1. Ta6CrRu in I4/mmm, (100) surface, 11.2 Å film: DFT-PBEsol work function 4.65 eV
2. wurtzite MgTe in P63mc: DSH calculated widest gap near the Fermi level 3.965 eV, calculated gap between filled and empty levels 3.965 eV [expt.: band gap 3.49 eV (β, wurtzite, direct)]
3. monoclinic Cu3Ba4 in C2/m: DFT-r2SCAN mean distance from Cu to its 6 nearest neighbours 3.084 Å
4. tetragonal SnAg2Au in I-4m2, platinum-for-silver substitution (PtAg) (site 1 of 2), 1-in-16 replacement: DFT (LDA) (remark: doubtful: it includes the strain energy of another functional's geometry) substitution energy -0.43 eV